* (OH + H)/Ge(100)-(2×1) (one pair per dimer, all OH on one side of the row), Cl atom (bonded to Mo; one of 2 alike) of intact adsorbed MoO2Cl2, coverage 0.78 per nm²: r²SCAN+rVV10 bond length Cl-Mo 2.33 Å, height above the adsorbate-free surface's top heavy atom 1.9 Å
* bare (010) face of beta-Ga2O3, Cl atom (bonded to Mo, and to Ga of the surface; one of 2 alike) of intact adsorbed MoO2Cl2, coverage 0.73 per nm²: r²SCAN+rVV10 (remark: the surface is metastable, as it has a lower form; at best metastable, as a reacted form is lower) bond length Cl-Mo 2.56 Å, bond length Cl-Ga (to the surface) 2.29 Å, height above the adsorbate-free surface's top heavy atom 1.9 Å